Calculated properties

reduced-density amorphous InGaZnO4 (ρ = 4.75 g cm⁻³), O atom (bonded to 2 In and 1 Ga; 3.40 Å from the defect) at interstitial H (charge -1; as H on metal; nearest metals Ga at 1.5 Å, Ga at 3.6 Å, Ga at 3.6 Å and Zn at 3.9 Å); r2SCAN (remark: such values missed their lab check; a learned potential made the glass; usually not the lowest form at this charge; the sign means little, as η is near 1); quadrupole coupling C_Q of ¹⁷O -4.17 MHz; field-gradient asymmetry η 0.96
alpha-quartz SiO2 (space group P3221), interstitial Au, charge 0, spin 1/2, about C1 symmetry, nucleus: O with 2 Si at 1.61 to 1.62 Å, 3.1 Å from the atom with the most spin; PBEsol on HSE06 geometries (remark: this charge is never the stable one); isotropic ¹⁷O hyperfine coupling a -9.74 MHz; axial ¹⁷O hyperfine coupling b (A∥ = a + 2b) -1.96 MHz; quadrupole coupling eQVzz/h of ¹⁷O -5.23 MHz; net spin on the atom (in its Voronoi cell) 0.019 electrons
non-crystalline HfO2 with 6.7 F atoms per square nanometre, reaction Hf* + 4 F* + 2 Zn(C2H5)2(g) → Hf vacancy + HfF2(C2H5)2(g) + 2 ZnF(C2H5)(g) at a top Hf atom (originally bonded to 5 F and 1 O), 1.19 nm² cell; ωB97M-V//r²SCAN+rVV10 (remark: r2SCAN+rVV10 missed its lab check on which materials etch; one patch of a glass that a learned potential made; the surface is metastable, as it has a lower form); overall reaction energy per atom removed 6.71 eV